First-principles data

| Compound | Symmetry | Case | Method | Remark | Result |
|---|---|---|---|---|---|
| perovskite O₃ScY(112) surface | - | against: GaAs | band alignment (HSE06, as a correction to r2SCAN) | - | HSE06 conduction band offset relative to GaAs 2.86 eV; HSE06 VBO for holes coming from GaAs 2.11 eV; HSE06 limiting barrier height from GaAs at the most stable surface 2.11 eV |
| O₅Sc₂Zr(10-1) surface | C2/c, #15 | against: GaAs | band alignment (HSE06, as a correction to r2SCAN) | about 0.6 eV less on a face of like energy | HSE06 conduction band offset relative to GaAs 1.52 eV; HSE06 limiting barrier height from GaAs at the most stable surface 1.52 eV |